DFT results

Q: What does HSE06 on r²SCAN geometries give for a single interstitial La atom in a-La₂Si₂O₇ (q = +1, midgap Fermi level, mean over the most stable site in each supercell) (remark: not checked against measurements; a learned potential made the glass)?
A: The solution energy (against a free La atom) is -6.03 eV.

Task: estimate the optB86b-vdW on r²SCAN geometries result for Li on Mo's site in MoN (space group Pnma) (remark: not checked against measurements; the perfect host can distort, which makes this less sure).
Answer: solution energy (against bulk Li and bulk Mo) -0.77 eV

Task: estimate the DFT (r2SCAN) result for W on Al's site in Ti2AlC (space group P63/mmc) (remark: not checked against measurements).
Answer: solution energy (against bulk W and bulk Al) 2.51 eV

Task: estimate the r²SCAN+rVV10 on rescaled r²SCAN geometries result for a Sᵢ center in TiSi₂ (space group No. 70) (minimum-energy position, for H₂S decomposing to dissolved S and free H₂) (remark: not checked against measurements; the lowest interstitial has a host atom off its site, which may take a high barrier to reach).
Answer: solution energy (without zero-point energy) 2.30 eV and solution energy (with zero-point energy from r2SCAN) 2.20 eV

Q: What does PBEsol on r²SCAN geometries give for a single interstitial K atom in a-Ta₄₀W₃₅Si₂₅ (atom relaxed after insertion at the largest voids, unweighted mean over sites) (remark: not checked against measurements; a learned potential made the glass)?
A: The solution energy (against bulk K) is 5.76 eV.

Q: What does DFT (r2SCAN) give for the bound B–vacancy pair, with the vacancy on the Ru site, in RuO₂ (space group No. 136) (B uptake from B₂H₆ with H₂ evolution, at a site bordered by 3 O, counting the cost of creating the vacancy by moving one Ru to its elemental phase) (remark: not checked against measurements; run without spin, though r2SCAN would give the crystal moments)?
A: The solution energy (without zero-point energy) is -1.00 eV and the solution energy (with zero-point energy) is -1.28 eV.

Task: estimate the RPBE on r²SCAN geometries result for a single interstitial K atom in a-Ni₅₀Ta₅₀ (atom relaxed after insertion at the largest voids, unweighted mean over sites) (remark: not checked against measurements; a learned potential made the glass).
Answer: solution energy (against bulk K) 6.03 eV and solution energy at the easiest hop's saddle (against bulk K) 7.32 eV

Q: What does rev-vdW-DF2 on r²SCAN+rVV10 geometries give for one NH3 molecule in amorphous As2Se3 (at one cell's lowest site, centred 2.56 Å from the nearest atom of the undisturbed glass, closest contact N to As 2.50 Å) (remark: not checked against measurements; a learned potential made the glass)?
A: The solution energy (from the free gas, negative if bound) is -0.54 eV.

Q: What does RPBE on r²SCAN geometries give for Cd on Au's site in AuAl2 (space group Fm-3m) (remark: not checked against measurements)?
A: The solution energy (against bulk Cd and bulk Au) is 2.22 eV.

Task: estimate the RPBE on r²SCAN geometries result for Zn on N's site in TiTaN2 (space group I41/amd) (an ordered alloy) (remark: not checked against measurements).
Answer: solution energy (against bulk Zn and N2) 5.97 eV

Task: estimate the HSE06 on r²SCAN geometries result for a single interstitial Ag atom in a-Si₄O₅N₂ (q = +2, midgap Fermi level, mean over the most stable site in each supercell) (remark: not checked against measurements; a learned potential made the glass; charge or spin leaves the guest in some cells).
Answer: solution energy (against a free Ag atom) 2.23 eV

Q: What does DFT (r2SCAN) give for a Cu_Al center in Ni₂Al₃ (space group No. 164) (lowest-energy inequivalent site, rich limits bounded by the elemental phases or spontaneous vacancy formation, competing compounds not considered) (remark: not checked against measurements)?
A: The solution energy (Ni-rich, Cu from bulk Cu) is 0.36 eV and the solution energy (Al-rich, Cu from bulk Cu) is 1.43 eV.

Q: What does DFT (r2SCAN) give for a single Y impurity in hydrogenated a-SiC with 42% H (q = +3, midgap Fermi level, mean over the most stable site in each supercell) (remark: not checked against measurements; the glass is a bond-switching model; the glass settled further in some cells)?
A: The solution energy (against bulk Y) is 4.07 eV and the solution energy (against a free Y atom) is -0.05 eV.

Q: What does DFT (r2SCAN) give for a Cr_Ru center in RuAl (space group No. 221) (remark: not checked against measurements)?
A: The solution energy (against bulk Cr and bulk Ru) is 0.64 eV.

Task: estimate the DFT (r2SCAN) result for a Sn_Pd center in Pd₂Si (space group No. 189) (lowest-energy inequivalent site, rich limits bounded by the elemental phases or spontaneous vacancy formation, competing compounds not considered) (remark: not checked against measurements).
Answer: solution energy (Pd-rich, Sn from bulk Sn) 1.40 eV and solution energy (Si-rich, Sn from bulk Sn) 0.36 eV

Task: estimate the RPBE on r²SCAN geometries result for La on V's site in VN (space group P-6m2) (remark: not checked against measurements).
Answer: solution energy (against bulk La and bulk V) 6.89 eV